Computed values

DFT (r2SCAN) predicts that Sr2NdSbO6 (P21/c, monoclinic) (absolute temperature 300 K) has a κ_lat (a axis) of 2.6 W m-1 K-1, a κph ∥ b of 2.6 W m-1 K-1 and a lattice thermal conductivity along the c axis of 2.5 W m-1 K-1. DFT (r2SCAN) gives ordered Ga0.75Al0.25P (I-42m, tetragonal) (absolute temperature 300 K) a κ_lat (a axis) of 56 W m-1 K-1, a κph ∥ b of 56 W m-1 K-1 and a lattice thermal conductivity along the c axis of 57 W m-1 K-1. r2SCAN+rVV10 predicts that europium(II) bromide (EuBr2) (P4/n, tetragonal) has a vib. free energy (50 K) of 16 meV per atom, a vib. free energy (100 K) of 7 meV per atom, a vib. free energy (200 K) of -24 meV per atom, a vib. free energy (298 K) of -68 meV per atom, a vib. free energy (600 K) of -246 meV per atom and a vib. free energy (1000 K) of -542 meV per atom. r2SCAN+rVV10 and r2SCAN predicts that TeSe2 (C2, monoclinic) (remark: signs depend on the cell's orientation) has a piezoelectric constant d14 of 37.9 pC/N, a piezoelectric constant d16 of 90.0 pC/N, a piezoelectric constant d21 of 70.5 pC/N, a piezoelectric constant d22 of -100 pC/N, a piezoelectric constant d23 of 1.6 pC/N and a piezoelectric constant d25 of -38.8 pC/N. r2SCAN and r2SCAN+rVV10 gives In2Te2Se (Cc, monoclinic) a highest LO frequency of the IR-active modes of 236 cm⁻¹. HSE06 + spin-orbit coupling predicts that YAl3C3 (P63/mmc) has a conductivity-to-relaxation-time ratio (undoped, a direction, 300 K) of 1.6e-05 ×10¹⁸ per Ω m s, a conductivity-to-relaxation-time ratio (undoped, a direction, 600 K) of 0.016 ×10¹⁸ per Ω m s, a conductivity-to-relaxation-time ratio (undoped, a direction, 900 K) of 0.21 ×10¹⁸ per Ω m s, an undoped conductivity σ along lattice vector c divided by scattering time τ at room temperature of 2.8e-05 ×10¹⁸ per Ω m s, an undoped conductivity σ along lattice vector c divided by scattering time τ at 600 K of 0.025 ×10¹⁸ per Ω m s and an undoped conductivity σ along lattice vector c divided by scattering time τ at 900 K of 0.28 ×10¹⁸ per Ω m s. PBEsol on HSE06 bands + spin-orbit coupling gives valence-band holes in 2H-tin disulfide a 300 K effective mass for conductivity in the a direction of 4.7 mₑ and a transport effective mass in the c direction at room temperature of 0.63 mₑ. r2SCAN + spin-orbit coupling predicts that valence-band holes in W3MoSe4S4 (P-6m2, hexagonal) (remark: The undoped crystal's own electrons and holes change the coefficient by 10 μV/K or more up to 10¹⁹ per cm³ at 900 K, and the second set's often at heavier doping and lower temperature too. Those values hang on the gap, and on giving electrons and holes the same relaxation time. r2SCAN usually makes a gap too narrow. HSE06 gives these bands a gap of 0.96 eV) has a thermoelectric power at 900 K and a carrier density of 1e+18 cm⁻³ of 57 uV/K, a thermoelectric power at 900 K and a carrier density of 1e+19 cm⁻³ of 374 uV/K, a thermoelectric power at 900 K and a carrier density of 1e+20 cm⁻³ of 216 uV/K and a thermoelectric power at 900 K and a carrier density of 1e+21 cm⁻³ of 99 uV/K. HSE06 + spin-orbit coupling gives holes in Ba2ZrS4 (I4/mmm) a thermoelectric power at 600 K and a carrier density of 1e+18 cm⁻³ of 701 uV/K, a thermoelectric power at 600 K and a carrier density of 1e+19 cm⁻³ of 503 uV/K, a thermoelectric power at 600 K and a carrier density of 1e+20 cm⁻³ of 310 uV/K and a thermoelectric power at 600 K and a carrier density of 1e+21 cm⁻³ of 147 uV/K. DFT (r2SCAN) gives Ti3SnO8 (P2, monoclinic) an elastic constant C11 of 321 GPa, an elastic constant C12 of 170 GPa, an elastic constant C13 of 175 GPa, an elastic constant C22 of 311 GPa, an elastic constant C23 of 136 GPa and an elastic constant C33 of 375 GPa. DFT (r2SCAN) predicts that AgGa5Se8 (C2, monoclinic) (absolute temperature 300 K) has a median heat-carrier MFP of 81 nm, a median group velocity of heat-carrying phonons of 1.8 km/s and a thermal-conductivity-weighted median phonon lifetime of 38 ps. r2SCAN + spin-orbit coupling gives AgGa2AsSe2 (I-4m2, tetragonal) (remark: The undoped crystal's own electrons and holes change the coefficient by 10 μV/K or more up to 10¹⁹ per cm³ at 600 K and up to 10¹⁹ at 900 K, and the second set's often at heavier doping and lower temperature too. Those values, of which some even have their sign reversed, hang on the gap, and on giving electrons and holes the same relaxation time. r2SCAN usually makes a gap too narrow. HSE06 gives these bands a gap of 0.84 eV) an undoped Seebeck coefficient at room temperature of -451 uV/K, an undoped Seebeck coefficient at 600 K of -230 uV/K and an undoped Seebeck coefficient at 900 K of -156 uV/K.